A (100)-oriented surface of ordered In₀.₈Ga₀.₂As₀.₄Sb₀.₆ [I-4m2, tetragonal] (4.4 Å slab) was studied in PBEsol, where its electron affinity equals 4.29 eV.
Within r2SCAN, a (010)-oriented surface of IrF₄ (iridium(IV) fluoride) [Fdd2, orthorhombic] (16.7 Å slab) is found to have an electron affinity of 7.15 eV.
Within r2SCAN+D3(BJ), a two-dimensional (2D) nanosheet of InSiS₃ [C2/m, monoclinic] (2 monolayers) is found to have an electron affinity of 4.31 eV.
The (110) surface of MgHgTe2 [I-42d] (11.4 Å film) was studied in HISS, where its electron affinity equals 3.68 eV.
Within PBEsol+D3(BJ), a two-dimensional (2D) nanosheet of Ga₂InTeSe₂ [Cm, monoclinic] (2 monolayers) (remark: doubtful) is found to have an electron affinity of 4.11 eV.
Within PBEsol+D3(BJ), the (110) surface of K2LiGaAs2 [Cmce] (14.4 Å film) is found to have an electron affinity of 2.51 eV.
Within r2SCAN, the (010) surface of SrS2 [C2/c] (9.0 Å film) is found to have an electron affinity of 2.85 eV.
Within HSE06, the (100) surface of Mg2AuGaSe4 [I-42m] (14.8 Å film) is found to have an electron affinity of 4.61 eV.
Within PBEsol, a (100)-oriented surface of beryllium cadmium tin arsenide BeCdSn₂As₄ [I-4, tetragonal] (8.7 Å slab) is found to have an electron affinity of 4.12 eV.
Within PBEsol+U, the (100) surface of NbVO5 [P4/nmm] (10.2 Å film) is found to have an electron affinity of 5.18 eV.
A (11-20)-oriented surface of delafossite CuScO₂ [R-3m, rhombohedral] (4.8 Å slab) was studied in vdW-DF3-opt2, where its electron affinity equals 2.49 eV.
Within TASK, a (010) surface slab of calcium indium bromide CaInBr₃ (~14 Å thick) is found to have an electron affinity of 1.89 eV.